SiF$_{2}$ adsorbed on a bare CoSi$_{2}$(111) slab with a Si-Co-Si surface trilayer, 0.91 intact molecules per nm² / rev-vdW-DF2 / closest bonding distance of adsorbate Si to surface Co 2.17 Å
Si(CH3)(OC(CH3)(CHC(CH3)(O))) adsorbed on Co(0001) / rev-vdW-DF2 / shortest interfacial Si–Co bond, adsorbate Si to surface Co 2.24 Å / shortest interfacial C–Co bond, adsorbate C to surface Co 2.01 Å / shortest interfacial O–Co bond, adsorbate O to surface Co 1.98 Å / C–Si bond length in the adsorbate 1.88 Å / Si–O bond length in the adsorbate 1.70 Å / longest O-C bond length in the adsorbate 1.39 Å